Computed values

At the PBE level, HgTiNSb (P3m1) (at p = 4 GPa) shows a computed VBM–CBM gap of 0.00 eV.

At the GLLB-SC level, Pb$_2$ZrTiO$_6$ (P4mm) (+0.5% axial strain in the [110] direction) shows a computed VBM–CBM gap of 4.16 eV.